First-principles data

We ran LAK on r2SCAN geometries on an O atom (bonded to 3 In; 2.70 Å from the defect) at interstitial H (charge +1; as a hydroxyl; nearest metals In at 2.6 Å, In at 2.8 Å, In at 2.9 Å, In at 2.9 Å and In at 3.1 Å) in amorphous In-Zn oxide (In:Zn = 5:1) (remark: such values missed their lab check; a learned potential made the glass) and found that its ¹⁷O NMR quadrupolar coupling parameter C_Q is 3.49 MHz.
When an O atom (bonded to 4 In; 3.16 Å from the defect) at an O vacancy holding two H (charge +2; as one H on metal and a hydroxyl; the missing O was bonded to 4 In; nearest metals In at 2.1 Å, In at 2.2 Å, In at 2.5 Å, In at 2.6 Å and Ga at 3.6 Å) in In-Ga-O in the amorphous phase (In:Ga at. ratio 2:1) is calculated with r²SCAN (remark: such values missed their lab check; a learned potential made the glass), the ¹⁷O NMR quadrupolar coupling parameter C_Q is 2.91 MHz and the ηQ is 0.86.
We ran r²SCAN on an O atom (bonded to 3 In and 1 Zn; 3.53 Å from the defect) at interstitial H (charge -1; as H on metal; nearest metals In at 1.8 Å, Zn at 2.5 Å, Zn at 2.6 Å, Zn at 2.7 Å and Zn at 3.2 Å) in In-Zn-O in the amorphous phase (In:Zn at. ratio 1:3) (remark: such values missed their lab check; a learned potential made the glass; usually not the lowest form at this charge) and found that its ¹⁷O NMR quadrupolar coupling parameter C_Q is -2.57 MHz and its ηQ is 0.43.
When an O atom (bonded to 3 Ga; 3.02 Å from the defect) at an O vacancy holding two H (charge 0; as two H on metals; the missing O was bonded to 1 In, 1 Ga and 1 Zn; nearest metals Ga at 1.7 Å, Zn at 2.1 Å, In at 2.3 Å, Ga at 3.3 Å and Ga at 3.7 Å) in amorphous In-Ga-Zn oxide (In:Ga:Zn = 1:4:1) is calculated with HSE06 on r2SCAN geometries (remark: such values missed their lab check; a learned potential made the glass), the ¹⁷O NMR quadrupolar coupling parameter C_Q is 4.92 MHz.
We ran r2SCAN with semicore states on an O atom (bonded to 2 In and 1 Ga at 1.87 to 2.11 Å) in amorphous multicomponent oxide with In, Ga and Zn cations in a mole ratio of 5:1:3 (pristine structure from quench run 5) (remark: such values missed their lab check; a learned potential made the glass) and found that its ¹⁷O NMR quadrupolar coupling parameter C_Q is 5.71 MHz.
We ran HSE06 on r2SCAN geometries on an O atom (bonded to 2 Ga and 2 Zn; 3.16 Å from the defect) at interstitial H (charge -1; as a hydroxyl; nearest metals Ga at 2.5 Å, Zn at 2.6 Å, Zn at 2.7 Å, Ga at 2.7 Å and Ga at 3.6 Å) in Ga-Zn-O in the amorphous phase (Ga:Zn at. ratio 1:1) (remark: such values missed their lab check; a learned potential made the glass; metals trap two of the electrons; includes a lasting rearrangement of the glass; the sign means little, as η is near 1) and found that its ¹⁷O NMR quadrupolar coupling parameter C_Q is -1.89 MHz.
We ran HSE06 on r2SCAN geometries on an O atom (bonded to 1 In, 1 Ga and 2 Zn; 2.95 Å from the defect) at an O vacancy (charge 0; the missing O was bonded to 2 In and 1 Zn; nearest metals Zn at 1.3 Å, In at 2.1 Å, In at 2.2 Å, Ga at 2.9 Å and Ga at 3.0 Å) in amorphous multicomponent oxide with In, Ga and Zn cations in a mole ratio of 2:1:3 (remark: such values missed their lab check; a learned potential made the glass) and found that its ¹⁷O NMR quadrupolar coupling parameter C_Q is 2.05 MHz.
We ran LAK on r2SCAN geometries on an O atom (bonded to 1 Ga and 3 Zn at 1.91 to 2.05 Å) in Ga-Zn-O in the amorphous phase (Ga:Zn at. ratio 1:2) (pristine structure from quench run 7) (remark: such values missed their lab check; a learned potential made the glass) and found that its ¹⁷O NMR quadrupolar coupling parameter C_Q is -1.10 MHz.
We ran HSE06 on r2SCAN geometries on an O atom (of a hydroxyl; neighbours Ga at 1.96 Å (which has 5 O), In at 2.18 Å (6 O), In at 2.60 Å (4 O); H at 0.979 Å; 0.98 Å from the defect) at interstitial H (charge -1; as a hydroxyl; nearest metals Ga at 2.5 Å, In at 2.7 Å, Ga at 3.1 Å, In at 3.2 Å and Ga at 3.2 Å) in In-Ga-O in the amorphous phase (In:Ga at. ratio 1:2) (remark: such values missed their lab check; a learned potential made the glass; the structure isn't a minimum in HSE06; metals trap two of the electrons, and in HSE06 such forms are almost never as stable as charge +1; includes a lasting rearrangement of the glass) and found that its ¹⁷O NMR quadrupolar coupling parameter C_Q is -6.01 MHz and its ηQ is 0.87.
When an O atom (bonded to 1 In and 2 Zn; to 2 In and 2 Zn without the defect; 3.00 Å from the defect) at an O vacancy (charge +2; the missing O was bonded to 1 In and 2 Zn; nearest metals Zn at 2.0 Å, Zn at 2.1 Å, In at 2.2 Å, Zn at 3.4 Å and Zn at 3.6 Å) in In-Zn-O in the amorphous phase (In:Zn at. ratio 1:1) is calculated with LAK on r2SCAN geometries (remark: such values missed their lab check; a learned potential made the glass), the ¹⁷O NMR quadrupolar coupling parameter C_Q is 3.76 MHz.
We ran r²SCAN on an O atom (bonded to 1 In, 1 Ga and 1 Zn; 2.85 Å from the defect) at an O vacancy (charge 0; the missing O was bonded to 1 In, 1 Ga and 1 Zn; nearest metals Ga at 1.6 Å, Zn at 1.6 Å, In at 1.9 Å, Ga at 3.5 Å and Ga at 3.6 Å) in a-InGaZnO4 (cooling rate 3 K/ps) (remark: such values missed their lab check; a learned potential made the glass) and found that its ¹⁷O NMR quadrupolar coupling parameter C_Q is 5.27 MHz and its ηQ is 0.18.
We ran HSE06 on r2SCAN geometries on an O atom (bonded to 1 In and 2 Ga; 2.58 Å from the defect) at interstitial H (charge -1; as H on metal; nearest metals In at 1.8 Å, Zn at 1.9 Å, Ga at 2.3 Å, In at 2.6 Å and In at 3.5 Å) in amorphous In-Ga-Zn oxide (In:Ga:Zn = 2:3:1) (remark: such values missed their lab check; a learned potential made the glass; usually not the lowest form at this charge; includes a lasting rearrangement of the glass) and found that its ¹⁷O NMR quadrupolar coupling parameter C_Q is 5.66 MHz.
We ran HSE06 on r2SCAN geometries on an O atom (bonded to 3 Ga; 3.24 Å from the defect) at an O vacancy holding two H (charge 0; as two H on metals; the missing O was bonded to 3 Ga; nearest metals Ga at 1.9 Å, Ga at 2.2 Å, Ga at 2.6 Å, Ga at 2.7 Å and Ga at 2.9 Å) in amorphous Ga2O3 (remark: such values missed their lab check; a learned potential made the glass) and found that its ¹⁷O NMR quadrupolar coupling parameter C_Q is 5.89 MHz.
We ran LAK on r2SCAN geometries on an O atom (bonded to 1 In, 1 Ga and 2 Zn; 3.15 Å from the defect) at an O vacancy holding two H (charge +2; as one H on metal and a hydroxyl; the missing O was bonded to 3 In and 1 Zn; nearest metals In at 2.2 Å, In at 2.4 Å, Zn at 2.5 Å, In at 3.1 Å and In at 3.2 Å) in amorphous In-Ga-Zn oxide (In:Ga:Zn = 1:3:6) (remark: such values missed their lab check; a learned potential made the glass) and found that its ¹⁷O NMR quadrupolar coupling parameter C_Q is -1.21 MHz.
We ran LAK on r2SCAN geometries on an O atom (bonded to 2 In and 2 Zn; 3.14 Å from the defect) at interstitial H (charge -1; as H on metal; nearest metals In at 1.9 Å, In at 2.0 Å, Zn at 2.8 Å, In at 2.9 Å and Zn at 3.1 Å) in In-Zn-O in the amorphous phase (In:Zn at. ratio 1:2) (remark: such values missed their lab check; a learned potential made the glass; usually not the lowest form at this charge) and found that its ¹⁷O NMR quadrupolar coupling parameter C_Q is 3.41 MHz.
When an O atom (of a hydroxyl; neighbours Zn at 1.92 Å (which has 4 O), Zn at 1.93 Å (3 O); H at 0.994 Å; 0.99 Å from the defect) at interstitial H (charge -1; as a hydroxyl; nearest metals Zn at 2.5 Å, Zn at 2.5 Å, Zn at 2.5 Å, Zn at 2.6 Å and Zn at 3.1 Å) in In-Zn-O in the amorphous phase (In:Zn at. ratio 1:5) is calculated with HSE06 on r2SCAN geometries (remark: such values missed their lab check; a learned potential made the glass; it may ionize in a larger cell; metals trap two of the electrons, and in HSE06 such forms are almost never as stable as charge +1), the ¹⁷O NMR quadrupolar coupling parameter C_Q is -5.04 MHz and the ηQ is 0.89.